Simulation summary

Crystal; Symmetry; Case; Method; Remark; Surface energy [J/m²]
orthorhombic PdHfSi(001) surface; Pnma, no. 62; 3.8 Å film; PBE; -; 2.14
WC-type NbN(11-20) surface; -; 8.8 Å film; PBE; doubtful: it includes the strain energy of another functional's geometry; 3.04
MnP-type NiSi; Pnma; (001) surface, 13.8 Å film; PBEsol; -; 2.15
tetragonal Al2NiTa(100) surface; I-4m2, no. 119; 7.6 Å film; PBE; -; 1.85